Formula  Case  Theory  Remark  H − H(separated reactants) at 298 K [kJ/mol]
the product complex of the gas-phase protolysis InCl3 + HBr → InBrCl2 + HCl  singlet  ωB97M-V//ωB97X-D3(BJ)  not checked against measurements  -48.8
product complex of the gas-phase ligand exchange Sc(Me-amd)Cp2 + SiH2Cl2 → ScCp2Cl + SiH2ClN(C(CH3)(NCH3))(CH3)  singlet; Me-amd: N,N'-dimethylacetamidinate  PBE0-D3(BJ)//ωB97X-D3(BJ)  not checked against measurements  -62.5
RuH(O)F3···GeH3F product complex formed by gas-phase ligand exchange between RuOF4 and GeH4  singlet  ωB97M-V//ωB97X-D3(BJ) (ωB97X-V for some structures)  not checked against measurements  -136.5
intermediate in the gas-phase exchange of ligands between Ta(CH3O)5 and AlCl3 to give Ta(CH3O)4Cl and Al(CH3O)Cl2  singlet, with both the old and the new bonds  PW6B95-D3(BJ)//ωB97X-D3(BJ)  not checked against measurements  -212.6
reactant complex of the gas-phase protolysis MoCp2Cl2 + HI → MoCp2ClI + HCl  singlet  PW6B95-D3(BJ)//ωB97X-D3(BJ)  not checked against measurements  -35.8
reactant complex of the gas-phase ligand exchange Hf(N(CH3)2)4 + Al(CH3)2Cl → Hf(N(CH3)2)3Cl + Al(N(CH3)2)(CH3)2  singlet  ωB97M-V//ωB97X-D3(BJ)  not checked against measurements  -133.3
reactant complex of the gas-phase oxidative addition Rh(MeCp) + HBr → RhH(MeCp)Br  triplet  PW6B95-D3(BJ)//ωB97X-D3(BJ)  not checked against measurements  -57.4
reactant-side complex on the gas-phase abstraction pathway from Al(CH3)2Cl + F to Al(CH2)(CH3)Cl + HF  doublet  PBE0-D3(BJ)//ωB97X-D3(BJ)  not checked against measurements  -337.5